Q: What does r2SCAN+SOC give for NiPtPd8Bi2 in C2/m (at p = 1.5 GPa)?
A: The volume per atom is 15.9 Å³/atom.